Computed values

PBEsol predicts that orthorhombic NbAlO4 (Pnc2) (+0.8% uniaxial strain along [100]) has a cell volume per atom of 10 Å³ per atom.
HSE03 predicts that Pb3ZnSSe3 (Amm2) has a cell volume per atom of 28 Å³ per atom.
HSEsol+SOC gives monoclinic InGa2NSbAs (Cm) a cell volume per atom of 21 Å³ per atom.
PET-MAD-S 1.6 (machine-learned potential) gives rhombohedral KFrF2 (R-3m) (-2.4% biaxial strain in the (0001) plane) a cell volume per atom of 24 Å³ per atom.